According to r2SCAN+rVV10, bis(ethylcyclopentadienyl)ruthenium adsorbed on bare W2N(001) isostructural with tetragonal β-Mo2N (1.46 nm² periodic slab model) (remark: crowded by its periodic images; the adsorbed molecule has a nearly broken bond; the slab has a lower form) has a shortest distance from the molecule's Ru to the surface's W of 2.40 Å, a shortest distance from the molecule's C to the surface's W of 2.23 Å, a shortest distance from the molecule's Ru to the surface's N of 2.14 Å, an elongation of the molecule's most stretched Ru-C bond on adsorption of 90 % and a net Bader charge of the adsorbed molecule of -1.88 e.